First-principles data

1. free-standing (-101) slab of monoclinic (P21/c) HfO2 with 8 cation layers, surface loading of 1 NH3 for every 35 Å² of each face: r2SCAN+rVV10 (remark: not checked against measurements; sensitive to the arrangement of H) average bond length d_avg in cation layer 1 counted from the side where the vacuum level is higher 2.094 Å, average bond length d_avg in cation layer 2 counted from the side where the vacuum level is higher 2.125 Å, average bond length d_avg in cation layer 3 counted from the side where the vacuum level is higher 2.126 Å, average bond length d_avg in cation layer 4 counted from the side where the vacuum level is higher 2.125 Å, average bond length d_avg in cation layer 5 counted from the side where the vacuum level is higher 2.126 Å, average bond length d_avg in cation layer 6 counted from the side where the vacuum level is higher 2.127 Å
2. free-standing (001) slab of monoclinic (P21/c) ZrO2 with 6 cation layers, surface loading of 1 NH3 for every 27 Å² of each face: r2SCAN+rVV10 (remark: not checked against measurements) layer-averaged bond length for cation layer 1 (layer 1 outermost, both faces averaged) 2.138 Å, layer-averaged bond length for cation layer 2 (layer 1 outermost, both faces averaged) 2.140 Å, layer-averaged bond length for cation layer 3 (layer 1 outermost, both faces averaged) 2.143 Å